CoFe7 (space group Im-3m, no. 229) by DFT (r2SCAN) -> optical absorption per unit volume of a small spherical particle in water between 400 and 700 nm 14 μm²/μm³, optical absorption per unit volume of a small spherical particle in water between 700 and 1350 nm 6.1 μm²/μm³
AgPdLaSi2 (space group I-4m2, no. 119) by DFT (r2SCAN) -> optical absorption per unit volume of a small spherical particle in water between 400 and 700 nm 19 μm²/μm³, optical absorption per unit volume of a small spherical particle in water between 700 and 1350 nm 8.2 μm²/μm³
ordered BaCuSb0.5As0.5 (space group P-6m2, no. 187) by r²SCAN+rVV10 -> optical absorption per unit volume of a small spherical particle in water between 400 and 700 nm 14 μm²/μm³, optical absorption per unit volume of a small spherical particle in water between 700 and 1350 nm 1.4 μm²/μm³
CrMoNb6 (space group I4/mmm, no. 139) by DFT (r2SCAN) -> optical absorption per unit volume of a small spherical particle in water between 400 and 700 nm 11 μm²/μm³, optical absorption per unit volume of a small spherical particle in water between 700 and 1350 nm 4.1 μm²/μm³